{"compound": "FeSi", "space_group": "Pm-3m", "method": "DFT (LDA)", "remark": "doubtful: it includes the strain energy of another functional's geometry", "energy relative to the P213 phase [meV atom⁻¹]": 5.42}
{"compound": "CsCl-type CoSi", "method": "DFT-PBE", "remark": "doubtful: it includes the strain energy of another functional's geometry", "energy relative to the P213 phase [meV atom⁻¹]": 208.4}